Computed values

## ZnCd5SnO8 (Immm)
r2SCAN meta-GGA results
remark: doubtful: the cell and its end members may not have kept one structure
mixing enthalpy with respect to Fm-3m Cd6SnO8 and Fm-3m Zn6SnO8: 22.66 meV per atom